First-principles data

CuRuF7 (Imma) was studied in r2SCAN meta-GGA, where its volume per atom equals 14.8 Å3/atom. Within r2SCAN meta-GGA, trigonal GaInMgF6 (P312, trigonal) (remark: signs depend on the cell's orientation) is found to have a frequency-doubling coefficient d22 of -0.05 pm/V. Within r2SCAN+rVV10, monoclinic C5H6BiCl4N (Cc, monoclinic) is found to have a maximum phonon wavenumber of 3379 cm^-1 and an ωLO,max at Γ of 3379 cm^-1. Within r2SCAN+rVV10, rhombohedral PrKS2 (R-3m, rhombohedral) is found to have an average frequency weighted by the K partial VDOS of 125 cm^-1, an average frequency weighted by the Pr partial VDOS of 112 cm^-1 and an average frequency weighted by the S partial VDOS of 209 cm^-1. Within r2SCAN with spin–orbit coupling, zinc-blende HgSe (F-43m) (remark: The undoped crystal's own electrons and holes change the coefficient by 10 μV/K or more up to 10¹⁹ per cm³ at 300 K, up to 10²⁰ at 600 K and up to 10²⁰ at 900 K, and the second set's often at heavier doping and lower temperature too. Those values, of which some even have their sign reversed, hang on the overlap, and on giving electrons and holes the same relaxation time. r2SCAN can close a real gap. HSE06 gives these bands no gap) is found to have a Seebeck coefficient S of the undoped material at 300 K of -51 uV/K, a Seebeck coefficient S of the undoped material at 600 K of -44 uV/K and a Seebeck coefficient S of the undoped material at 900 K of -34 uV/K. Within r2SCAN meta-GGA, the Mg 2p core level of triclinic V2Mg2O7 (P-1, triclinic) (reference: magnesium, in space group 194) is found to have an electron binding energy with the valence band edge Ev taken as zero of 47.72 eV, a core-level ΔEb of -1.78 eV, an initial-state contribution to the core-level shift of -3.97 eV and a relaxation contribution to the binding energy shift of 2.19 eV. K2(HCO3)F·H2O (P21/m) was studied in r2SCAN meta-GGA, where its average frequency weighted by the K partial VDOS equals 125 cm^-1, its average frequency weighted by the H partial VDOS equals 1712 cm^-1, its average frequency weighted by the C partial VDOS equals 994 cm^-1, its average frequency weighted by the O partial VDOS equals 449 cm^-1 and its average frequency weighted by the F partial VDOS equals 203 cm^-1. Within r2SCAN meta-GGA, monoclinic Ca2LiSiN3 (P21/c, monoclinic) is found to have a frequency of the highest polar LO mode of 950 cm^-1.